- Re2CuKO8 (space group P-3): r²SCAN absolute value of eQV_zz/h at the copper nucleus 2.35 MHz, maximum copper nuclear quadrupole resonance (NQR) frequency 1.18 MHz, principal EFG component Vzz at the Re site 8.61 ×10²¹ V/m², asymmetry parameter of the electric field gradient at Re 0.00, absolute value of eQV_zz/h at the rhenium nucleus 404 MHz, maximum rhenium nuclear quadrupole resonance (NQR) frequency 121 MHz